Simulation summary

Crystal & System & Functional & Remark & Result \\
\hline
a-InGaZnO4 model prepared by cooling at 270 K/ps & O atom (bonded to 2 In and 2 Zn; 3.73 Å from the defect) at an O vacancy holding one H (charge -1; as H on metal; the missing O was bonded to 1 In, 1 Ga and 2 Zn; nearest metals Zn at 1.8 Å, In at 2.0 Å, Ga at 2.2 Å, Zn at 2.3 Å and In at 3.4 Å) & LAK on r2SCAN geometries & such values missed their lab check; a learned potential made the glass; it may ionize in a larger cell; metals trap two of the electrons, and in HSE06 such forms are almost never as stable as charge +1; includes a lasting rearrangement of the glass; the sign means little, as η is near 1 & quadrupole coupling C_Q of ¹⁷O 2.58 MHz \\
amorphous indium gallium zinc oxide with an atomic ratio of In:Ga:Zn = 3:1:1 & O atom (bonded to 2 In and 1 Zn at 1.99 to 2.09 Å), quenched sample no. 2, free of defects & LAK on r2SCAN geometries & such values missed their lab check; a learned potential made the glass; the sign means little, as η is near 1 & quadrupole coupling C_Q of ¹⁷O -2.37 MHz \\
amorphous indium gallium zinc oxide with an atomic ratio of In:Ga:Zn = 3:1:2 & O atom (bonded to 3 In and 1 Zn; 3.58 Å from the defect) at interstitial H (charge -1; as H on metal; nearest metals Zn at 1.7 Å, In at 1.9 Å, In at 2.8 Å, Zn at 3.0 Å and Zn at 3.2 Å) & r2SCAN & such values missed their lab check; a learned potential made the glass; usually not the lowest form at this charge; includes a lasting rearrangement of the glass & quadrupole coupling C_Q of ¹⁷O 1.34 MHz; field-gradient asymmetry η 0.65 \\
amorphous indium gallium zinc oxide with an atomic ratio of In:Ga:Zn = 1:4:1 & O atom (bonded to 1 In and 2 Ga; 3.53 Å from the defect) at an O vacancy (charge 0; the missing O was bonded to 1 In and 2 Ga; nearest metals Ga at 1.3 Å, Ga at 1.7 Å, In at 2.5 Å, Ga at 3.1 Å and Ga at 3.4 Å) & HSE06 on r2SCAN geometries & such values missed their lab check; a learned potential made the glass & quadrupole coupling C_Q of ¹⁷O 3.58 MHz \\
amorphous Ga2O3 & O atom (bonded to 3 Ga; 3.85 Å from the defect) at an O vacancy (charge 0; the missing O was bonded to 4 Ga; nearest metals Ga at 1.4 Å, Ga at 2.0 Å, Ga at 2.1 Å, Ga at 2.2 Å and Ga at 3.4 Å) & HSE06 on r2SCAN geometries & such values missed their lab check; a learned potential made the glass & quadrupole coupling C_Q of ¹⁷O 5.88 MHz \\
amorphous indium-zinc oxide (1:3 In:Zn) & O atom (bonded to 1 In and 3 Zn; 2.82 Å from the defect) at interstitial H (charge +1; as a hydroxyl; nearest metals Zn at 2.3 Å, Zn at 2.3 Å, Zn at 2.5 Å, Zn at 2.5 Å and In at 2.6 Å) & HSE06 on r2SCAN geometries & such values missed their lab check; a learned potential made the glass & quadrupole coupling C_Q of ¹⁷O -1.39 MHz \\
amorphous In-Ga-Zn oxide (In:Ga:Zn = 1:3:2) & O atom (bonded to 2 Ga and 1 Zn; 2.96 Å from the defect) at an O vacancy holding one H (charge +1; as H on metal; the missing O was bonded to 1 Ga and 3 Zn; nearest metals Ga at 1.7 Å, Zn at 2.1 Å, Zn at 2.1 Å, Zn at 2.3 Å and Ga at 3.0 Å) & LAK on r2SCAN geometries & such values missed their lab check; a learned potential made the glass & quadrupole coupling C_Q of ¹⁷O 4.39 MHz \\
amorphous indium-zinc oxide (1:1 In:Zn) & O atom (bonded to 3 In and 1 Zn; to 3 In and 2 Zn without the defect; 3.13 Å from the defect) at an O vacancy (charge +2; the missing O was bonded to 4 In; nearest metals In at 2.1 Å, In at 2.3 Å, In at 2.6 Å, In at 2.7 Å and Zn at 3.0 Å) & r2SCAN & such values missed their lab check; a learned potential made the glass; includes a lasting rearrangement of the glass & quadrupole coupling C_Q of ¹⁷O 2.82 MHz; field-gradient asymmetry η 0.62 \\
amorphous Ga-Zn oxide (Ga:Zn = 5:1) & O atom (bonded to 1 Ga and 3 Zn; 2.62 Å from the defect) at an O vacancy (charge +2; the missing O was bonded to 2 Ga and 2 Zn; nearest metals Ga at 2.2 Å, Ga at 2.4 Å, Zn at 2.5 Å, Zn at 2.7 Å and Ga at 3.0 Å) & HSE06 on r2SCAN geometries & such values missed their lab check; a learned potential made the glass; includes a lasting rearrangement of the glass & quadrupole coupling C_Q of ¹⁷O 2.46 MHz \\
amorphous indium-gallium oxide (1:5 In:Ga) & O atom (bonded to 1 In and 2 Ga; 3.16 Å from the defect) at an O vacancy (charge 0; the missing O was bonded to 2 In and 2 Ga; nearest metals In at 2.0 Å, In at 2.0 Å, Ga at 2.1 Å, Ga at 2.5 Å and Ga at 3.1 Å) & HSE06 on r2SCAN geometries & such values missed their lab check; a learned potential made the glass & quadrupole coupling C_Q of ¹⁷O 6.00 MHz \\
amorphous In2O3 & O atom (bonded to 4 In; 3.89 Å from the defect) at interstitial H (charge +1; as a hydroxyl; nearest metals In at 2.6 Å, In at 2.8 Å, In at 2.9 Å, In at 3.2 Å and In at 3.3 Å) & LAK on r2SCAN geometries & such values missed their lab check; a learned potential made the glass & quadrupole coupling C_Q of ¹⁷O -1.92 MHz \\
amorphous indium gallium zinc oxide with an atomic ratio of In:Ga:Zn = 2:2:1 & O atom (bonded to 3 Ga; 3.14 Å from the defect) at interstitial H (charge +1; as a hydroxyl; nearest metals Ga at 2.5 Å, In at 2.7 Å, Ga at 2.8 Å, Zn at 2.8 Å and In at 2.9 Å) & LAK on r2SCAN geometries & such values missed their lab check; a learned potential made the glass & quadrupole coupling C_Q of ¹⁷O 5.23 MHz \\
amorphous In-Ga-Zn oxide (In:Ga:Zn = 1:1:4) & O atom (bonded to 1 Ga and 3 Zn; 3.74 Å from the defect) at interstitial H (charge +1; as a hydroxyl; nearest metals Zn at 2.3 Å, Zn at 2.5 Å, Zn at 2.5 Å, In at 2.6 Å and Ga at 2.7 Å) & HSE06 on r2SCAN geometries & such values missed their lab check; a learned potential made the glass & quadrupole coupling C_Q of ¹⁷O 2.27 MHz \\
amorphous indium-zinc oxide (2:1 In:Zn) & O atom (bonded to 4 In; 3.13 Å from the defect) at interstitial H (charge -1; as H on metal; nearest metals Zn at 1.6 Å, Zn at 1.7 Å, In at 3.0 Å, Zn at 3.3 Å and In at 3.4 Å) & LAK on r2SCAN geometries & such values missed their lab check; a learned potential made the glass; usually not the lowest form at this charge & quadrupole coupling C_Q of ¹⁷O 2.89 MHz \\
amorphous indium gallium zinc oxide with an atomic ratio of In:Ga:Zn = 5:1:3 & O atom (bonded to 4 In at 2.15 to 2.30 Å), quenched sample no. 1, free of defects & r2SCAN & such values missed their lab check; a learned potential made the glass & quadrupole coupling C_Q of ¹⁷O 2.64 MHz; field-gradient asymmetry η 0.32 \\
amorphous indium gallium zinc oxide with an atomic ratio of In:Ga:Zn = 4:2:3 & O atom (bonded to 1 In, 1 Ga and 1 Zn at 1.83 to 2.18 Å), quenched sample no. 6, free of defects & HSE06 on r2SCAN geometries & such values missed their lab check; a learned potential made the glass & quadrupole coupling C_Q of ¹⁷O 5.67 MHz \\
amorphous In-Ga-Zn oxide (In:Ga:Zn = 4:1:1) & O atom (bonded to 2 In, 1 Ga and 1 Zn; 2.96 Å from the defect) at an O vacancy holding one H (charge -1; as H on metal; the missing O was bonded to 2 In, 1 Ga and 1 Zn; nearest metals Zn at 1.8 Å, In at 1.8 Å, Zn at 2.5 Å, In at 2.7 Å and In at 3.5 Å) & LAK on r2SCAN geometries & such values missed their lab check; a learned potential made the glass; it may ionize in a larger cell; metals trap two of the electrons, and in HSE06 such forms are almost never as stable as charge +1 & quadrupole coupling C_Q of ¹⁷O 2.35 MHz \\
amorphous gallium-zinc oxide (2:1 Ga:Zn) & O atom (bonded to 1 Ga and 2 Zn at 1.81 to 2.06 Å), quenched sample no. 2, free of defects & HSE06 on r2SCAN geometries & such values missed their lab check; a learned potential made the glass & quadrupole coupling C_Q of ¹⁷O 5.27 MHz \\
amorphous indium gallium zinc oxide with an atomic ratio of In:Ga:Zn = 2:1:1 & O atom (bonded to 1 In and 2 Ga at 1.85 to 2.16 Å), quenched sample no. 5, free of defects & LAK on r2SCAN geometries & such values missed their lab check; a learned potential made the glass; the sign means little, as η is near 1 & quadrupole coupling C_Q of ¹⁷O 4.85 MHz \\